First-principles data

crystal  symmetry  case  method  remark  result
Ti4AgCu3  Amm2  +2% biaxial strain in the (001) plane  PET-MAD-S 1.6 (machine-learned potential)  -  strain energy 5.677 meV/atom; average in-plane normal stress (+ tensile, − compressive) 3.087 GPa
InAlSb2 (indium aluminum antimonide)  P-4m2  biaxial ε∥ = +2%, (110) plane  MACE-MPA-0 (machine-learned potential)  -  strain energy 4.356 meV/atom; average in-plane normal stress (+ tensile, − compressive) 1.048 GPa
Fe-Ni compound Fe4Ni  Fmmm  biaxial ε∥ = -1%, (001) plane  PET-OMat-S (machine-learned potential)  -  strain energy 2.126 meV/atom; average in-plane normal stress (+ tensile, − compressive) -3.048 GPa
LaYTa2O8  P2  +0.8% uniaxial strain along [001]  PBEsol  -  strain energy 0.489 meV/atom; σ (uniaxial, tension positive) 1.659 GPa
orthorhombic tungsten monophosphide  -  biaxially strained by +2.25% in the (001) plane, cell otherwise fixed  PET-OMAD-S (machine-learned potential)  -  strain energy 18.88 meV/atom; average in-plane normal stress (+ tensile, − compressive) 8.954 GPa
Ba2HgZnO4 (barium mercury zinc oxide)  P2  biaxial ε∥ = +4.5%, (100) plane  MACE-MPA-0 (machine-learned potential)  -  strain energy 22.54 meV/atom; average in-plane normal stress (+ tensile, − compressive) 4.010 GPa
Fe-Co compound FeCo2  R3m  biaxial ε∥ = -3%, (10-10) plane  SevenNet-l3i5 (machine-learned potential)  doubtful  strain energy -73.18 meV/atom; average in-plane normal stress (+ tensile, − compressive) -6.379 GPa
AlInPAs  R3m  biaxial ε∥ = +0.8%, (11-20) plane  r2SCAN  doubtful: it includes the strain energy of another functional's geometry  strain energy 4.530 meV/atom
YScTaNbO8  P2  -1.2% [001] uniaxial strain  PET-OMat-S (machine-learned potential)  -  strain energy 1.119 meV/atom; σ (uniaxial, tension positive) -2.375 GPa
Zn4ZrSb2As2  P4/mmm  biaxial ε∥ = +1.5%, (001) plane  PBE  doubtful  strain energy 3.473 meV/atom
HgZnSe2  P3m1  +0.8% biaxial strain in the (10-10) plane  PBE  -  strain energy 0.670 meV/atom; average in-plane normal stress (+ tensile, − compressive) 0.619 GPa
SnSiGe2  P-4m2  +0.75% biaxial strain in the (100) plane  SevenNet-l3i5 (machine-learned potential)  -  strain energy 0.883 meV/atom; average in-plane normal stress (+ tensile, − compressive) 0.746 GPa